First-principles data

With ωB97M-V//r2SCAN+rVV10, we obtain for adsorbed BF3 on alpha-cristobalite SiO2(101), 4.9 single SiOH/nm² (molecularly adsorbed at 0.61 per nm²) (remark: the same calculation in r2SCAN+rVV10 missed its lab check) an adsorption energy (negative if bound) of -0.65 eV.

Calculations on In(NMe2)3 adsorbed on bare wurtzite ZnO(10-10) (coverage 0.54 per nm², intact) with rev-vdW-DF2//r2SCAN+rVV10 (remark: not checked against measurements; counts from the monomer, though the vapour can be largely dimers) yield an adsorption energy (negative if bound) of -3.86 eV.

Calculations on SiCl3N(CH3)2 adsorbed on the Si-terminated NbSi2(10-12) surface with rev-vdW-DF2 (remark: this method missed its lab check) yield an adsorption energy E_ads (negative = bound) of -0.72 eV and a formation energy with gas-phase CH4, NH3, SiH4, HCl and H2 molecules as reference of -1.81 eV.

Calculations on InMe3 adsorbed on amorphous HfO2 with 6.7 F per nm² (molecularly adsorbed at 0.84 per nm²) with rev-vdW-DF2//r2SCAN+rVV10 (remark: not checked against measurements; one small patch, and a learned potential made the glass; the surface is metastable, as it has a lower form) yield an adsorption energy (negative if bound) of -0.95 eV.

With RPBE//rev-vdW-DF2, we obtain for CH3C(CH3)NH adsorbed on the Co/Si-terminated CoSi(100) surface (remark: the same calculation in rev-vdW-DF2 missed its lab check) an adsorption energy E_ads (negative = bound) of -0.63 eV and a formation energy referenced to gas-phase CH4, NH3 and H2 of 2.85 eV.

With HSE06-D3//r2SCAN+rVV10, we obtain for EtOH adsorbed on bare GaAs(110) (coverage 0.74 per nm², intact) (remark: the same calculation in r2SCAN+rVV10 missed its lab check) an adsorption energy (negative if bound) of -1.08 eV.

With optB88-vdW//rev-vdW-DF2, we obtain for cyclo[CH2CH2CH2CH2CH2] adsorbed on θ-phase CuAl2(001) with Al termination (remark: the same calculation in rev-vdW-DF2 missed its lab check) an adsorption energy E_ads (negative = bound) of -0.47 eV and a formation energy w.r.t. CH4(g) + H2(g) of 3.00 eV.

Calculations on H2O adsorbed on Rh(111) precovered with 11.9 O per nm² (1.01 nm² cell) with RPBE//rev-vdW-DF2 (remark: the same calculation in rev-vdW-DF2 missed its lab check on clean surfaces) yield an adsorption energy E_ads (negative = bound) of -0.21 eV and a change in adsorption energy relative to the clean surface (positive = weaker binding) of -0.14 eV.

With r2SCAN+rVV10//rev-vdW-DF2, we obtain for CH2CCHCCH adsorbed on Al/Rh-terminated RhAl(110) (remark: the same calculation in rev-vdW-DF2 missed its lab check) an adsorption energy E_ads (negative = bound) of -3.69 eV and a formation energy w.r.t. CH4(g) + H2(g) of 6.65 eV.

Calculations on ZnEt2 adsorbed on AlN(0001), with NH2 on three in four of the top Al atoms and NH3 on the rest (molecularly adsorbed at 1.00 per nm²) with HSE06-D3//r2SCAN+rVV10 (remark: not checked against measurements; the slab has an unscreened polarization field) yield an adsorption energy (negative if bound) of -0.62 eV.

Calculations on SiHMe3 adsorbed on a free monolayer of MoS2 (molecularly adsorbed at 0.72 per nm²) with HSE06-D3//r2SCAN+rVV10 (remark: not checked against measurements) yield an adsorption energy (negative if bound) of -0.51 eV.

With HSE06-D3//r2SCAN+rVV10, we obtain for RuO4 adsorbed on Si(100)-(2×1), with one OH and one H on each dimer, and every OH on the same side of the row (coverage 0.85 per nm², intact) (remark: not checked against measurements; the gap nearly closes, so it's sensitive to the cell and method; at best metastable, as a reacted form is lower in r2SCAN+rVV10; a bond of the surface opens) an adsorption energy (negative if bound) of -3.49 eV.

Calculations on ZnMe2 adsorbed on hydroxylated α-Al2O3(0001), with 15.3 bridging OH per nm² (molecularly adsorbed at 0.73 per nm²) with RPBE-D3//r2SCAN+rVV10 (remark: not checked against measurements) yield an adsorption energy (negative if bound) of -0.75 eV.

With r2SCAN+rVV10, we obtain for GaMe2(OiPr) adsorbed on bare Cu(111) (molecularly adsorbed at 0.67 per nm²) (remark: this method missed its lab check; counts from the monomer, though the vapour can be largely dimers) an adsorption energy (negative if bound) of -1.66 eV.

Calculations on TiCl4 adsorbed on fluorinated hexagonal La2O3(0001), with 15.0 F per nm² (molecularly adsorbed at 0.83 per nm²) with RPBE-D3//r2SCAN+rVV10 (remark: not checked against measurements; one of several forms of this termination; the surface is metastable, as it has a lower form) yield an adsorption energy (negative if bound) of -0.42 eV.

With optB88-vdW//rev-vdW-DF2, we obtain for RhH(PF3)4 adsorbed on Si-terminated MnP-type RhSi(011) (axes b < a < c) precovered with 5.1 I per nm² (supercell area of 1.58 nm²) (remark: the same calculation in rev-vdW-DF2 missed its lab check on clean surfaces; the search may have missed a lower arrangement of the layer) an adsorption energy E_ads (negative = bound) of -0.64 eV and a change in adsorption energy relative to the clean surface (positive = weaker binding) of 0.23 eV.

Calculations on RuCp2 adsorbed on Ru/Si-terminated CsCl-type RuSi(110) with optB88-vdW//rev-vdW-DF2 (remark: the same calculation in rev-vdW-DF2 missed its lab check) yield an adsorption energy E_ads (negative = bound) of -0.66 eV and a formation energy w.r.t. Ru(s) + CH4(g) + H2(g) of 11.31 eV.

With RPBE-D3//r2SCAN+rVV10, we obtain for the Cl adatom on mixed OH/H2O-terminated GaN(0001), 3:1 OH:H2O on the top Ga atoms (coverage of 0.95 × 10¹⁴ cm⁻²) (remark: not checked against measurements; the slab has an unscreened polarization field; the surface is metastable, as it has a lower form) an adsorption energy (negative if bound) of -0.77 eV and an E_ad referenced to 0.5 Cl2 of 0.53 eV.

With HSE06-D3//r2SCAN+rVV10, we obtain for AlMe3 adsorbed on hydroxylated MgO(111), with 13.1 bridging OH per nm² (molecularly adsorbed at 1.09 per nm²) (remark: not checked against measurements; counts from the monomer, though the vapour can be largely dimers) an adsorption energy (negative if bound) of -1.87 eV.

Calculations on Ru(tmm)(CO)3 adsorbed on Ru(10-15) (tmm: trimethylenemethane) with r2SCAN+rVV10//rev-vdW-DF2 (remark: the same calculation in rev-vdW-DF2 missed its lab check) yield an adsorption energy E_ads (negative = bound) of -5.42 eV and an E_form using solid Ru and CH4, H2O and H2 gases as references of 6.12 eV.

With RPA+rSE@PBEsol//r2SCAN+rVV10, we obtain for AlMe2Cl adsorbed on hydroxylated rutile SnO2(110), with 4.7 terminal OH and 4.7 bridging OH per nm² (molecularly adsorbed at 0.78 per nm²) (remark: not checked against measurements; depends on the slab's thickness; counts from the monomer, though the vapour can be largely dimers; at best metastable, as a reacted form is lower in r2SCAN+rVV10; a bond of the surface opens) an adsorption energy (negative if bound) of -1.77 eV.

With HSE06-D3//r2SCAN+rVV10, we obtain for CF3COOH on H-terminated Si0.5Ge0.5(100)-(2×1), with one H per dimer atom (molecularly adsorbed at 0.82 per nm²) (remark: not checked against measurements; one random arrangement of the alloy; at best metastable, as a reacted form is lower in r2SCAN+rVV10) an adsorption energy (negative if bound) of -0.36 eV.

Calculations on cyclo[CH2CH2CH2CH2CHCH] adsorbed on Pt(111) with RPBE//rev-vdW-DF2 (remark: the same calculation in rev-vdW-DF2 missed its lab check) yield an adsorption energy E_ads (negative = bound) of -0.24 eV and a formation energy w.r.t. CH4(g) + H2(g) of 5.78 eV.

Calculations on Al(NMe2)3 adsorbed on bare Co(0001) (molecularly adsorbed at 0.68 per nm²) with rev-vdW-DF2 (remark: the same calculation in r2SCAN+rVV10 missed its lab check; counts from the monomer, though the vapour can be largely dimers) yield an adsorption energy (negative if bound) of -2.30 eV.

Calculations on MoO2Cl2 on clean InP(110) (molecularly adsorbed at 0.68 per nm²) with rev-vdW-DF2//r2SCAN+rVV10 (remark: the same calculation in r2SCAN+rVV10 missed its lab check) yield an adsorption energy (negative if bound) of -1.36 eV.

With rev-vdW-DF2, we obtain for NH2 adsorbed on the bare (110) facet of Mo (molecularly adsorbed at 0.89 per nm²) (remark: the same calculation in r2SCAN+rVV10 missed its lab check) an adsorption energy (negative if bound) of -3.85 eV.

Calculations on adsorbed HCOOH on clean anatase-TiO2(101) (molecularly adsorbed at 0.86 per nm²) with HSE06-D3//r2SCAN+rVV10 yield an adsorption energy (negative if bound) of -1.22 eV.

Calculations on NH2 adsorbed on single-layer WSe2 without a substrate (molecularly adsorbed at 0.66 per nm²) with r2SCAN+rVV10 (remark: not checked against measurements) yield an adsorption energy (negative if bound) of -0.20 eV.

With RPBE-D3//r2SCAN+rVV10, we obtain for SiMe2Cl2 adsorbed on bare Ge(100), with buckled dimers (p(2×2)) (coverage 0.78 per nm², intact) (remark: the same calculation in r2SCAN+rVV10 missed its lab check; at best metastable, as a reacted form is lower in r2SCAN+rVV10) an adsorption energy (negative if bound) of -0.42 eV.

With rev-vdW-DF2, we obtain for CH3 adsorbed on the Al-terminated Al3Ta(110) surface (remark: this method missed its lab check) an adsorption energy E_ads (negative = bound) of -2.13 eV and a formation energy w.r.t. CH4(g) + H2(g) of 0.33 eV.

Calculations on Ta(NtBu)(NEt2)3 adsorbed on bare cubic TaN(100), distorted (molecularly adsorbed at 0.43 per nm²) with r2SCAN+rVV10 (remark: this method missed its lab check; the thin slab distorts; the surface is metastable, as it has a lower form) yield an adsorption energy (negative if bound) of -3.88 eV.

Calculations on W(NtBu)2(NMe2)2 adsorbed on bare TiN(100) (coverage 0.56 per nm², intact) with vdW-DF2 (remark: the same calculation in r2SCAN+rVV10 missed its lab check) yield an adsorption energy (negative if bound) of -1.93 eV.